Computed values

ωB97M(2) with measured sublimation enthalpies run on reaction Rh(acac)(cod)(g) + 3/4 CH3CH2OH(g) → Rh(s) + 7/4 CH2CO(g) + 5 C2H4(g) + CO(g), acac: acetylacetonate, cod: 1,5-cyclooctadiene (remark: the same calculation in ωB97M-V missed its lab check) finished: reaction enthalpy at 298 K = 5.69 eV